Simulation summary

* monoclinic TlCuRhBr6 (C2, monoclinic): HSE calculated E_g^dir 1.45 eV, calculated band-gap energy (incl. SOC) 1.39 eV
* monoclinic Rb3ZrS3 (C2/m, monoclinic): HSE calculated E_g^dir 1.05 eV, calculated band-gap energy (incl. SOC) 0.86 eV